Calculated properties

compound; symmetry; system; method; remark; result
gaseous As(CF3)3; -; name: tris(trifluoromethyl)arsine; binary-encounter-Bethe (BEB) theory on Hartree-Fock orbitals with an ωB97M-V threshold; not checked against measurements; "total electron-impact ionization cross section Q_ion(12 eV) 0.0708 Å²; total electron-impact ionization cross section Q_ion(15 eV) 0.431 Å²; total electron-impact ionization cross section Q_ion(20 eV) 1.42 Å²; total electron-impact ionization cross section Q_ion(30 eV) 5.48 Å²; total electron-impact ionization cross section Q_ion(50 eV) 10.8 Å²; total electron-impact ionization cross section Q_ion(70 eV) 13.2 Å²"
polar orthorhombic HfO2; Pca2_1, orthorhombic; interstitial Ta; r²SCAN; -; "nearest-neighbor Ta-O distance (charge state +5) 1.91 Å; nearest-neighbor Ta-O distance (charge state +4) 1.93 Å; nearest-neighbor Ta-O distance (charge state +3) 1.97 Å; nearest-neighbor Ta-O distance (charge state +2) 2.03 Å; nearest-neighbor Ta-O distance (charge state +1) 2.09 Å; nearest-neighbor Ta-O distance (charge state -1) 2.14 Å"
rutile TiO2 with 1 Zr for Ti in 8 formula units; -; (110) film at -2% biaxial strain, space group Imm2, the ideal rutile cell's axes a ≤ b; r²SCAN+rVV10; "not checked against measurements; for one orientation of the dopants"; "unit cell parameter a 4.606 Å; b-axis lattice constant 4.606 Å; lattice parameter c 2.932 Å; V/f.u. 31.09 Å^3; max(abs(α − 90°), abs(β − 90°), abs(γ − 90°)) 1.1 deg"
amorphous InGaZnO_x (In/Ga/Zn molar ratio 3/1/1); -; "Zn atom (bonded to 4 O; 2.77 Å from the defect) at an O vacancy (charge 0; the missing O was bonded to 1 In and 3 Zn; nearest metals In at 1.2 Å, Zn at 2.0 Å, Zn at 2.4 Å, Zn at 2.8 Å and Zn at 3.3 Å)"; HSE06 on r²SCAN geometries; "such values missed their lab check; a learned potential made the glass"; QCC C_Q for Zn-67 26.7 MHz
Ru2Al3; I4/mmm, tetragonal; Cu incorporated on the Al sublattice, Wyckoff position 4e (Al); r²SCAN; -; "relaxation volume V_rel calculated with a supercell of 245 lattice sites -2.3 Å^3; distance from the point-defect atom to the closest aluminum atom 2.53 Å; distance of the Cu defect atom from the centre of its site 0.18 Å; Bader charge of the Cu defect atom -0.53 e"
monoclinic (P21/c) HfO2 with Ba on 3.12% of the cation sites and compensating vacancies on 1.56% of the O sites; -; clamped to the polar phase's (001) plane at +2% biaxial strain, in its own lowest orientation, one quasi-random Hf31BaO63 cell; LDA; not checked against measurements; "tr(ε^S)/3 (static, relative) 17.6; εr,⊥ (static, clamped), long axis and twofold axis in the film's plane 19.8; mean high-frequency relative permittivity 4.95; smallest principal component of the clamped static dielectric tensor 14.8; middle principal static relative permittivity at fixed strain 18.0; greatest principal value of the static relative permittivity tensor at zero strain change 19.9"
gas-phase reaction BH3(thf) → BH3 + THF; -; thf: tetrahydrofuran; CCSD(T)//PBE0-D3(BJ); -; BDE_298 86.4 kJ/mol
Ru substituting for Ni at the Σ9 (221)[1-10] symmetric tilt grain boundary in CsCl-type NiAl; -; one solute atom per 0.74 nm²; r²SCAN; "not checked against measurements; the cut leaves faces that lie above the crystal's plain ones"; "free-surface minus interface segregation energy per solute atom (Rice-Wang, negative = embrittling), with the most stable site on either fracture surface -0.13 eV; ΔW_sep (solute at its lowest-energy fracture-surface site) -0.03 J m-2; fracture-surface segregation energy, lowest over the sites of both surfaces, relative to substitutional solute in bulk NiAl (negative = attractive) -0.06 eV"
hydroxylated α-cristobalite SiO2(101) (single silanols, 4.9 OH/nm²); -; band of the Mo-O stretch of OH bonded to Mo (one mode per cell) at the reacting site after the step O-MoCl4* + H2O + H2O → O-MoCl3(OH)* + HCl + H2O (earlier: MoCl5 binds at O-H and loses Cl as HCl), lateral cell size 1.6 nm²; PBEsol; the product may have lower forms; mean bond length ⟨r⟩ of the stretching bonds 1.870 Å
cyclic C(CH2CH3)CH2CH2CH2CH2CH adsorbed on the Mo(321) surface; -; -; r²SCAN+rVV10//rev-vdW-DF2; the same calculation in rev-vdW-DF2 missed its lab check; "Ead (negative = bound) -2.28 eV; ΔE_form (ref. CH4(g) and H2(g)) 4.91 eV"
gaseous SbPhCl2; -; name: dichloro(phenyl)antimony; ωB97X-D3(BJ); -; "Hirshfeld charge of the antimony atom 0.43 e; Hirshfeld charge on the phenyl ligand -0.05 e; Hirshfeld charge on each Cl atom -0.19 e"
rhodium–xenon neutral-atom pair in isolation; -; μ < 0 if Xe is δ−, lowest-energy electronic solution found; scalar-relativistic r²SCAN; -; "dipole moment with the atoms 0.8 Å apart 2.33 D; dipole moment with the atoms 0.9 Å apart -3.44 D; dipole moment with the atoms 1 Å apart 1.79 D; dipole moment with the atoms 1.1 Å apart 1.15 D; dipole moment with the atoms 1.2 Å apart 0.13 D; dipole moment with the atoms 1.3 Å apart -0.39 D"
bare, unpassivated NiSi(010) (space group No. 62, Pnma setting, b shortest); -; C atom (bonded to O and Co, and to Ni of the surface) of intact adsorbed CoCp(CO)2, surface coverage 0.89 nm⁻²; RPBE ΔSCF on r²SCAN+rVV10 geometries; "not checked against measurements; the thin slab distorts; the surface is metastable, as it has a lower form; partly dissociated, with a bond stretched by over 18%; a bond of the surface opens"; ΔEB(C 1s) relative to C bound to O and Co in CoCp(CO)2 gas after adding Φ of the adsorbate-free surface -2.28 eV
Al3Sc; Pm-3m, cubic; freestanding 0.55-nm-diameter nanowire oriented along the [110] direction, wire stoichiometry Al6Sc2, 8 atoms in the 1D unit cell; r²SCAN; -; "fractional coordination loss 1 − ⟨Z⟩/Z_bulk of the ideal cut (neighbors within 3.47 Å) 46 %; proportion of under-coordinated atoms in the unrelaxed, as-cut geometry 100 %"
wurtzite AlN; P6_3mc, hexagonal; Ge incorporated on the Al sublattice, net charge -1 e; r²SCAN; -; "nearest-neighbor Ge–N distance (3 N atoms) 2.03 Å; force constant k of the Ge–N stretch (3 nearest N atoms) 6.8 eV/Å²; separation between germanium and its 4th closest neighboring nitrogen atom 2.70 Å; Ge–N stretching force constant for the 4th nearest N atom 0.9 eV/Å²"
reaction TiCpCl3* → TiCpCl2* + Cl* on Al-terminated Al3Ti(110); -; -; harmonic transition-state theory on r²SCAN+rVV10//rev-vdW-DF2; "the same calculation in rev-vdW-DF2 missed its lab check on barriers; may include the slab's own magnetism"; "log10 of the forward rate constant in s⁻¹ at 200 °C 7.8; log10 of the forward rate constant in s⁻¹ at 300 °C 8.6; log10 of the forward rate constant in s⁻¹ at 400 °C 9.1; lg(k_rev/s⁻¹) at 300 °C, site-normalised, unit coverages 1.7; log10 of the reactive sticking coefficient at 300 °C 0.0"